ZrTi5N4O6 (Cm), +0.5% isotropic strain within the (001) plane / PBE / length of lattice vector a 10.07 Å / lattice constant b 3.906 Å / c lattice constant 9.951 Å / ρ 4.094 g/cm³ / average distance from each atom to its closest neighbor 1.978 Å / d_min(Zr–first shell) 2.018 Å
rutile TiO2 / GW (G₀W₀@PBE) / theoretical minimum vertical band gap 3.118 eV; vs experimental value: smallest direct gap = 3.2 eV (rutile)
lanthanum yttrium aluminum oxide LaYAl2O6 (I-42m) / SevenNet-0 (machine-learned potential) / lowest Γ-point phonon frequency excluding acoustic modes (imaginary reported as negative) -117.0 cm⁻¹
gallium aluminum phosphide Ga2AlP3 (Cmc2_1), +1.6% isotropic strain within the (100) plane / revPBE / hole effective mass (harmonic mean over directions) 0.322 mₑ